Computed values

Pd in hcp Ru at the symmetric tilt grain boundary with boundary plane (10-11) and rotation axis [1-210], one solute atom per 0.66 nm² by DFT-PBEsol (remark: the same calculation in r2SCAN missed its lab check) -> min E_seg vs. substitutional solute in bulk Ru (E_seg < 0: segregation favored) -0.12 eV